First-principles data

| crystal | system | functional | remark | result |
|---|---|---|---|---|
| dimerized Si(100)-(2×1) with one terminal Si-F bond per dimer atom | etch step F2(g) → F (on a further Si and a further Si) + F (on a further Si), with the surface's Si-Si parted (the first reaction of F2 near the Si-O back bond of (*O)2(*SiF)SiF; O inserted in two of its back bonds), 1.18 nm² cell | r2SCAN+rVV10 | its k-points omit Γ, so the gap may be too wide; the saddle may be that of another motion | calculated band gap of the thin slab at the transition state, including surface states 0.84 eV |
| α-cristobalite SiO2(101) with 4.9 single silanols per nm² | etch step (*O)3ZrF + HCl(g) → (*O)2ZrClF···*OH (HCl adding across the Zr-O back bond; Zr in place of the reacting Si atom), 1.63 nm² cell | HSE06-D3(BJ)//r2SCAN+rVV10 | - | calculated pre-reaction bandgap of the thin slab with surface states 7.64 eV; E_HOMO − E_vac of the slab before reaction -9.11 eV; slab LUMO energy vs. vacuum before the reaction step -1.46 eV; calculated band gap of the thin slab at the transition state, including surface states 7.11 eV; calculated gap between the highest occupied and lowest unoccupied levels of the thin slab with adsorbed products, including surface states 6.84 eV |